Calculated properties

Compound  Symmetry  Method  Ti 3d partial density of states at the Fermi level per eV per Ti atom  Pt 5d partial density of states at the Fermi level per eV per Pt atom
orthorhombic Mg<sub>3</sub>TiPt<sub>4</sub>  #51  r2SCAN  1.09  0.16